First-principles data

## clean W(100), one impact of a neutral 25 eV He atom, incidence ⊥ surface, two top-layer W atoms 1.41 and 1.74 Å off the incident axis, slab T = 0 K, depth from the top host atom (+ below, − above)
r2SCAN molecular dynamics results
remark: one trajectory, not a mean
projectile depth position (t = 12.4 fs): 0.64 Å
projectile depth position (t = 13.4 fs): 0.82 Å
projectile depth position (t = 21.9 fs): 0.68 Å
projectile depth position (t = 29.8 fs): -0.88 Å
projectile depth position (t = 34.1 fs): -1.85 Å
projectile depth position (t = 40.3 fs): -3.33 Å

## Br/Si(100)-(2×1) (two Br per dimer, one on each atom), one impact of a neutral 50 eV Ar atom, incident along the normal, on a line that passes 0.53 Å from Si 2.5 Å below the top and 1.39 Å from Si 3.8 Å below the top, slab at 0 K, at the moment of the greatest force on the projectile
r2SCAN molecular dynamics results
remark: the slab is thin for this impact; one trajectory, not a mean
projectile depth d below the host's uppermost atom (d < 0 above it): 1.28 Å

## clean Pt(111), one impact of a neutral 4 eV Xe atom, θi = 45° from the normal, impact parameters b1 = 1.09 Å and b2 = 1.00 Å (both top-layer Pt), Ts = 0 K, depth = 0 at the topmost host atom, negative above
r2SCAN molecular dynamics results
remark: one trajectory, not a mean
projectile depth position (t = 1.3 fs): -4.35 Å
projectile depth position (t = 27.2 fs): -3.90 Å
projectile depth position (t = 53.7 fs): -3.43 Å
projectile depth position (t = 80.2 fs): -2.97 Å
projectile depth position (t = 107.4 fs): -2.52 Å
projectile depth position (t = 136.6 fs): -2.14 Å